Simulation summary

1. wurtzite AlN [P63mc], Hf on Al's site next to Mg on Al's site, charge 0, atom: Mg with 4 N at 1.99 to 2.07 Å, part of the defect: r2SCAN Bader charge of Mg (ground state) 1.61 e
2. interstitially incorporated Mg in H-containing amorphous SiOCN (11% H), net charge 0, mean of per-cell minimum-energy sites: r2SCAN (remark: the glass is a bond-switching model) Bader charge of Mg 1.71 e, net spin moment 0.0 μB
3. bare MgO(100), surface Mg atom (bonded to 5 O, and to Cl of the adsorbate; 0.1 Å above the adsorbate-free surface's top heavy atom; one of 2 alike) beside the adsorbed product of the step Si2Cl6 → SiCl3* + SiCl3* (SiCl3 = trichlorosilyl), coverage 0.71 per nm²: r²SCAN on r²SCAN+rVV10 geometries (remark: the product may have lower forms) Bader charge of Mg (ground state) 1.68 e, Bader charge of Mg (with the core hole, counting its charge) 2.27 e
4. wurtzite gallium nitride, defect pair of a Be interstitial and Mg at the Ga position, charge +1, atom: Mg with 4 N at 1.95 to 2.11 Å and 1 Be at 2.26 Å, part of the defect: r2SCAN Bader charge of Mg (ground state) 1.61 e
5. HZO [Pc], defect pair of Ta at the Hf position and Mg at the Hf position, polar orthorhombic phase, Hf and Zr in alternate (001) planes, charge -1, atom: Mg with 7 O at 2.05 to 2.49 Å, part of the defect: r2SCAN Bader charge of Mg (ground state) 1.71 e
6. trigonal tantalum hemicarbide [P-3m1], interstitial Mg (Mg_i) diffusion: r2SCAN Bader charge of Mg (at the transition state) 1.34 e, magnetic moment of Mg (at the transition state) 0 μB, relaxation volume (at the transition state) 19.0 Å³, shortest Mg-Ta distance (at the transition state) 2.22 Å, shortest Mg-C distance (at the transition state) 2.23 Å
7. rutile TiO2 [P42/mnm], Mg on Ti's site next to interstitial H, charge -1, atom: Mg with 6 O at 2.02 to 2.07 Å, part of the defect: r2SCAN Bader charge of Mg (ground state) 1.69 e
8. magnesium interstitial in amorphous ZrB2, optimized from starting points in the largest free-volume pockets, avg. over sites: r2SCAN (remark: a learned potential made the glass) Bader charge of Mg (at the easiest hop's saddle) 1.47 e, Bader volume of Mg (at the easiest hop's saddle) 5.9 Å³, magnetic moment of Mg (at the easiest hop's saddle) 0 μB, distance from Mg to its nearest atom (at the easiest hop's saddle) 2.16 Å
9. hexagonal palladium silicide [P-62m], vacancy-assisted Mg migration, Pd-site substitutional–vacancy pair, vacancy also on the Pd site: r2SCAN Bader charge of Mg (in the lowest state) 1.64 e, magnetic moment of Mg (in the lowest state) 0 μB, relaxation volume (in the lowest state) -3.2 Å³, shortest Mg-Pd distance (in the lowest state) 2.75 Å, shortest Mg-Si distance (in the lowest state) 2.82 Å
10. magnesium interstitial in amorphous Ir45Ta55, optimized from starting points in the largest free-volume pockets, avg. over sites: r2SCAN (remark: a learned potential made the glass) Bader charge of Mg (at the easiest hop's saddle) 1.53 e, Bader volume of Mg (at the easiest hop's saddle) 5.1 Å³, magnetic moment of Mg (at the easiest hop's saddle) 0 μB, distance from Mg to its nearest atom (at the easiest hop's saddle) 2.43 Å
11. C-type scandium oxide, defect pair of Mg at the Sc position and Mg at the Sc position, charge 0, on the Sc site with 6 O at 2.08 to 2.16 Å and the Sc site with 6 O at 2.12 Å, atom: Mg with 6 O at 2.07 to 2.34 Å, part of the defect: r2SCAN Bader charge of Mg (ground state) 1.69 e
12. orthorhombic titanium monosilicide [Pnma], interstitial Mg (Mg_i) diffusion, a > c > b: r2SCAN Bader charge of Mg (at the transition state) 1.42 e, magnetic moment of Mg (at the transition state) 0 μB, relaxation volume (at the transition state) 24.0 Å³, shortest Mg-Ti distance (at the transition state) 2.20 Å, shortest Mg-Si distance (at the transition state) 2.28 Å